First-principles data

GaAlNP in Cm, (010) face, 8.7 Å thick film by PBE+D3 (remark: doubtful: it includes the strain energy of another functional's geometry) => surface energy σ 0.9 J/m²
LuOBiS2 in P4/nmm, isolated sheet, 2-layer stack by HSE06@PBE => ionization energy 5.0 eV
LaLuO3 in P3m1, (11-20) face, 7.5 Å thick film by HSE06@PBE => ionization energy 5.5 eV
B20 RhGe in P213 by DFT (PBEsol) (remark: doubtful) => density of states within about 0.2 eV of the Fermi energy 0.216 states/eV per atom